formula & theory & remark & result \\
\hline
a single Mo adatom on Au(111) under 1.5% of biaxial compression & r2SCAN+rVV10 & not checked against measurements; the adatom is metastable, as it's lower once it enters or rearranges the surface & E$_{d}$ (hopping, easiest direction) 0.053 eV \\
single adsorbed silver atom on (111)-oriented rhodium strained 1.5% in biaxial tension & RPBE & not checked against measurements & E$_{d}$ (hopping, easiest direction) 0.072 eV \\
single Ta adatom on a WS$_{2}$ monolayer & r2SCAN+rVV10 & this method missed its lab check on barriers; the adatom is metastable, as it's lower once it enters or rearranges the surface & E$_{d}$ (hopping, easiest direction) 0.700 eV \\
a single Ta adatom on Al(111) under 3% of biaxial compression & PBEsol & not checked against measurements; the adatom is metastable, as it's lower once it enters or rearranges the surface & E$_{d}$ (hopping, easiest direction) 0.671 eV \\
adsorbed Hf monomer on clean NiSi(010) (Miller indices referred to the Pnma cell with shortest edge b) & rev-vdW-DF2 & the same calculation in r2SCAN+rVV10 missed its lab check on barriers; a lower route may have been missed; a lower site may have been missed; the adatom is metastable, as it's lower once it enters or rearranges the surface; it may sink or react before it hops; the thin slab distorts; the surface is metastable, as it has a lower form & E$_{d}$ (hopping, easiest direction) 1.703 eV \\
single Ti adatom on monolayer h-BN & rev-vdW-DF2 & the same calculation in r2SCAN+rVV10 missed its lab check on barriers & E$_{d}$ (hopping, easiest direction) 0.194 eV \\
a single Co adatom on one layer of pseudomorphic Cu on Ir(111) & RPBE & not checked against measurements; the search for paths was incomplete; the added element's arrangement is assumed & E$_{d}$ (hopping, easiest direction) 0.086 eV; adatom–surface atom exchange barrier, E$_{ex}$ 0.562 eV \\
a single Ru adatom on Pt(111) under 1.5% of biaxial tension & RPBE & not checked against measurements & E$_{d}$ (hopping, easiest direction) 0.336 eV \\
one Co adatom on 0.25 ML O/Cu(100) & RPBE & not checked against measurements; the search for paths was incomplete; the added element's arrangement is assumed & E$_{d}$ (hopping, easiest direction) 1.351 eV \\
a single F adatom on V(110) & PBEsol & the same calculation in r2SCAN+rVV10 missed its lab check on barriers & E$_{d}$ (hopping, easiest direction) 0.218 eV \\
one adsorbed gold atom on a dimerized Ge(100)-(2×1) surface whose dimer atoms each carry a single hydrogen atom & PBEsol & the same calculation in r2SCAN+rVV10 missed its lab check on barriers; a lower route may have been missed; the adatom is metastable, as it's lower once it enters or rearranges the surface; it may sink or react before it hops; it has partly or wholly broken a bond of the surface & E$_{d}$ (hopping, easiest direction) 0.815 eV; activation energy for adatom hopping in the second easiest direction 0.815 eV \\
isolated Nb adatom on Pd(100) & RPBE & the same calculation in r2SCAN+rVV10 missed its lab check on barriers; the adatom is metastable, as it's lower once it enters or rearranges the surface; the program warned about an electronic state; the slab's magnetism may be an artefact & E$_{d}$ (hopping, easiest direction) 1.764 eV; adatom–surface atom exchange barrier, E$_{ex}$ 0.162 eV \\
Sb on graphene (one adsorbed atom) & r2SCAN+rVV10 & this method missed its lab check on barriers; a barrier under about 0.01 eV isn't resolved & E$_{d}$ (hopping, easiest direction) 0.000 eV \\
lone Co adatom on the Ir-alloyed Ru(0001) surface, with Ir in 25% of top-layer sites & r2SCAN+rVV10 & not checked against measurements; the added element's arrangement is assumed & E$_{d}$ (hopping, easiest direction) 0.200 eV \\
one platinum atom adsorbed on a 1T-phase SnS$_{2}$ monolayer & r2SCAN+rVV10 & this method missed its lab check on barriers & E$_{d}$ (hopping, easiest direction) 1.836 eV \\
individual Au atom on an uncovered InP(110) substrate & r2SCAN+rVV10 & this method missed its lab check on barriers & E$_{d}$ (hopping, easiest direction) 0.194 eV; activation energy for adatom hopping in the second easiest direction 0.954 eV \\
a single Ta adatom on Ti(0001) under 3% of biaxial tension & RPBE & not checked against measurements; functionals disagree on its spin & E$_{d}$ (hopping, easiest direction) 0.071 eV \\
single titanium adatom on molybdenum (110) subjected to 3% in-plane biaxial compression & r2SCAN+rVV10 & not checked against measurements & E$_{d}$ (hopping, easiest direction) 0.355 eV \\
one copper atom adsorbed on a 1T-phase HfSe$_{2}$ monolayer & PBEsol & the same calculation in r2SCAN+rVV10 missed its lab check on barriers & E$_{d}$ (hopping, easiest direction) 0.688 eV \\
a single Cu adatom on Os(0001) & RPBE & the same calculation in r2SCAN+rVV10 missed its lab check on barriers & E$_{d}$ (hopping, easiest direction) 0.133 eV \\
lone Co adatom on the Ti-alloyed Ta(110) surface, with Ti in 25% of top-layer sites & r2SCAN+rVV10 & not checked against measurements; functionals disagree on its spin; the slab's magnetism may be an artefact; the added element's arrangement is assumed & E$_{d}$ (hopping, easiest direction) 0.483 eV; adatom–surface atom exchange barrier, E$_{ex}$ 1.433 eV \\
a single Cr adatom on 4H-SiC(0001), with one H on each top Si atom & r2SCAN+rVV10 & this method missed its lab check on barriers; the search for paths was incomplete; a saddle lies slightly off the traced path & E$_{d}$ (hopping, easiest direction) 0.032 eV \\
isolated V adatom on Ni(100) & RPBE & the same calculation in r2SCAN+rVV10 missed its lab check on barriers; functionals disagree on its spin & E$_{d}$ (hopping, easiest direction) 0.663 eV; adatom–surface atom exchange barrier, E$_{ex}$ 0.750 eV \\
individual Ni atom on an uncovered ZrN(100) substrate & r2SCAN+rVV10 & this method missed its lab check on barriers; the program warned about an electronic state & E$_{d}$ (hopping, easiest direction) 0.802 eV \\